Calculated properties

α-Al2O3 [R-3c], Re on Al's site, net spin 2 μB at charge 0 and 1 μB at charge -1 by HISS (remark: such values missed their lab check) => vertical PL energy, conduction band electron captured by the defect at q = 0 1.56 eV, optical ionization energy (vertical) for electron detrapping from charge -1 3.88 eV, vertical optical emission energy, defect to valence band, charge -1 before capture 5.57 eV, E_abs for hole photoemission to the valence band from q = 0 (vertical) 7.89 eV
Si-I, S(Si)-B(Si), net spin 0 μB at charge +1 and 1 μB at charge 0 by DD-r²SCAN (remark: such values missed their lab check) => vertical PL energy, conduction band electron captured by the defect at q = +1 0.34 eV, optical ionization energy (vertical) for electron detrapping from charge 0 0.43 eV, vertical optical emission energy, defect to valence band, charge 0 before capture 0.72 eV, E_abs for hole photoemission to the valence band from q = +1 (vertical) 0.81 eV
monoclinic HfO2, V(O)-Si(Hf), on the O site with 3 Hf neighbours at a mean 2.08 Å, net spin 0 μB at charge 0 and 1 μB at charge -1 by HISS (remark: the host also self-traps holes; such values missed their lab check) => vertical optical emission energy, defect to valence band, charge -1 before capture 3.92 eV
4H-SiC [P63mc], N on C's site next to interstitial N, on the quasi-cubic site of C, net spin 0 μB at charge +2 and 1 μB at charge +1 by HSE (remark: the pair isn't bound at some charges; such energies were too low in their lab check) => vertical PL energy, conduction band electron captured by the defect at q = +2 2.18 eV, E_abs for hole photoemission to the valence band from q = +2 (vertical) 0.96 eV
MgO [Fm-3m], Mn(Mg), net spin 4 μB at charge +1 and 5 μB at charge 0 by HSE (remark: such energies were too low in their lab check) => vertical PL energy, conduction band electron captured by the defect at q = +1 2.07 eV, optical ionization energy (vertical) for electron detrapping from charge 0 5.48 eV, vertical optical emission energy, defect to valence band, charge 0 before capture 1.06 eV, E_abs for hole photoemission to the valence band from q = +1 (vertical) 4.47 eV
C [Fd-3m], H(i)-As(C), net spin 0 μB at charge +2 and 1 μB at charge +1 by DD-r²SCAN (remark: the pair isn't bound at some charges; such values missed their lab check) => vertical PL energy, conduction band electron captured by the defect at q = +2 3.13 eV, optical ionization energy (vertical) for electron detrapping from charge +1 5.35 eV, vertical optical emission energy, defect to valence band, charge +1 before capture 0.24 eV, E_abs for hole photoemission to the valence band from q = +2 (vertical) 2.45 eV
monoclinic Ga2O3, K(Ga), on the Ga site with 6 O neighbours at a mean 2.00 Å, net spin 1 μB at charge +1 and 0 μB at charge 0 by DD-r²SCAN (remark: the same atoms are lower as another defect; the host also self-traps holes; such values missed their lab check) => vertical optical emission energy, defect to valence band, charge 0 before capture 0.60 eV, E_abs for hole photoemission to the valence band from q = +1 (vertical) 3.23 eV
zinc blende InP [F-43m], Nb(In), net spin 1 μB at charge +1 and 2 μB at charge 0 by DD-r²SCAN (remark: such values missed their lab check) => vertical PL energy, conduction band electron captured by the defect at q = +1 0.71 eV, optical ionization energy (vertical) for electron detrapping from charge 0 1.00 eV, vertical optical emission energy, defect to valence band, charge 0 before capture 0.48 eV, E_abs for hole photoemission to the valence band from q = +1 (vertical) 0.77 eV
rutile TiO2 [P42/mnm], Cr(Ti), net spin 0 μB at charge +2 and 1 μB at charge +1 by r²SCAN (remark: a lower electronic state was found; depends on the cell's size; such energies were too low in their lab check) => vertical PL energy, conduction band electron captured by the defect at q = +2 0.99 eV
bixbyite In2O3, Na(In), on the In site with 6 O neighbours at a mean 2.19 Å, net spin 1 μB at charge +1 and 0 μB at charge 0 by DD-r²SCAN (remark: the same atoms are lower as another defect; such values missed their lab check) => vertical PL energy, conduction band electron captured by the defect at q = +1 1.26 eV, optical ionization energy (vertical) for electron detrapping from charge 0 3.27 eV
alpha-quartz SiO2 [P3221], C on O's site next to P on Si's site, net spin 2 μB at charge +1 and 1 μB at charge 0 by DD-r²SCAN (remark: such values missed their lab check) => vertical PL energy, conduction band electron captured by the defect at q = +1 4.09 eV, optical ionization energy (vertical) for electron detrapping from charge 0 6.88 eV, vertical optical emission energy, defect to valence band, charge 0 before capture 3.70 eV, E_abs for hole photoemission to the valence band from q = +1 (vertical) 6.49 eV
zinc-blende GaAs [F-43m], Ga on As's site, net spin 3 μB at charge +1 and 2 μB at charge 0 by DD-r²SCAN (remark: the spin is unsure; such values missed their lab check) => vertical PL energy, conduction band electron captured by the defect at q = +1 1.00 eV, E_abs for hole photoemission to the valence band from q = +1 (vertical) 0.35 eV
wurtzite GaN, P(N)-Al(Ga), net spin 1 μB at charge +1 and 0 μB at charge 0 by DD-r²SCAN (remark: the pair isn't bound at some charges; such values missed their lab check) => vertical PL energy, conduction band electron captured by the defect at q = +1 2.82 eV, E_abs for hole photoemission to the valence band from q = +1 (vertical) 0.87 eV
cubic Y2O3 [Ia-3], Ni on Y's site, on the Y site with 6 O neighbours at a mean 2.28 Å, net spin 1 μB at charge -2 and 0 μB at charge -3, in a metastable form at charge -3 by HISS (remark: it has rearranged away from the named sites; a lower electronic state was found; one charge would lose its carrier to a band; the host also self-traps holes; such values missed their lab check) => vertical optical emission energy, defect to valence band, charge -3 before capture 5.12 eV
w-AlN, V(Al)-Ca(Al), net spin 1 μB at charge -1 and 2 μB at charge -2, in a metastable form at charge -2 by DD-r²SCAN (remark: the pair isn't bound at some charges; such values missed their lab check) => vertical PL energy, conduction band electron captured by the defect at q = -1 0.70 eV, optical ionization energy (vertical) for electron detrapping from charge -2 3.30 eV, vertical optical emission energy, defect to valence band, charge -2 before capture 3.34 eV, E_abs for hole photoemission to the valence band from q = -1 (vertical) 5.95 eV